Calculated properties

Q: What does r2SCAN give for Ba₄Au₃Br (No. 65) (remark: metallic, and in good metals electrons carry most of the heat)?
A: The bulk over shear modulus is 2.22, the longitudinal sound speed is 2.56 km/s, the transverse sound speed is 1.36 km/s, the mean sound speed is 1.52 km/s, the Debye temperature is 135 K and the minimum lattice thermal conductivity is 0.26 W/(m K).

Task: estimate the r2SCAN result for LaCu2AlSi (P4/nmm).
Answer: states at the Fermi level 0.41 per eV per atom

Task: estimate the r2SCAN result for Ag₃AuF₈ (No. 21).
Answer: states at Fermi level with spin-orbit coupling 0.33 per eV per atom

Task: estimate the r2SCAN result for CaPd₄InSn₂ (No. 166).
Answer: formation energy -0.60 eV per atom